Simulation summary

crystal & symmetry & case & theory & formation enthalpy [eV] \\
\hline
Pd$_{14}$SnSb & P4/mmm & neutral Sn-on-Pd antisite defect (site 4 of 5), 32-atom supercell, referenced to the pure elements & r2SCAN meta-GGA & -2.05 \\